DFT results

[r²SCAN] LaCu2Ag3 [P6/mmm]: density = 8.591 g/cm³, mean distance to the nearest neighbour = 2.769 Å, lattice constant a = 5.514 Å, lattice constant c = 4.328 Å, mean distance from the Cu site to its 12 nearest neighbours = 2.935 Å
[PBEsol] Mg2Cd3Se5 [Cm, monoclinic]: lattice constant a = 14.13 Å, lattice constant b = 4.270 Å, lattice constant c = 10.41 Å, density = 4.748 g/cm³, mean distance to the nearest neighbour = 2.595 Å, β of the conventional cell = 119.7 °
[PBEsol] Mg4ZnO5 [I4/m, tetragonal]: lowest optical phonon at the zone centre (negative if imaginary) = 195.5 cm⁻¹, mean electronic relative permittivity = 3.540, mean lattice thermal conductivity at 300 K = 17.53 W/(m K), lattice thermal conductivity across the c axis at 300 K = 17.34 W/(m K), lattice thermal conductivity along the c axis at 300 K = 17.90 W/(m K), mean lattice thermal conductivity at 300 K with a single isotope of each element = 18.08 W/(m K)
[AM05] Ga4As3Sb [I-42m, tetragonal]: formation energy = -0.29 eV/atom
[PBEsol] HfCuNi3Zn [R3m, rhombohedral]: volume = 12.6 Å³/atom
[MS-PBEl] CdAg3 [P-6m2, hexagonal]: calculated band gap = 0.00 eV
[SevenNet-l3i5 (machine-learned potential)] Y3SeS2F3 [R32, rhombohedral]: transverse speed of sound in a polycrystal = 2.944 km/s, elastic Debye temperature = 377.8 K
[r²SCAN] Cu10InSn [C2/m]: lowest optical phonon at the zone centre (negative if imaginary) = 44.99 cm⁻¹
[LDA] TiAl2 [Cmcm, orthorhombic], with the lattice vectors of MoAl2: density of states within about 0.2 eV of the Fermi level = 0.654 states/eV per atom
[AM05] Ca3MgAg2 [P4/mmm, tetragonal]: density of states within about 0.2 eV of the Fermi level = 0.796 states/eV per atom
[HSE06] lutetium tantalate [P2/c, monoclinic] (remark: without LO-TO splitting): highest zone-center phonon = 832 cm-1
[PBEsol] In5N4P [R3m, rhombohedral], -0.75% strain applied along the [0001] axis: volume = 17.1 Å³/atom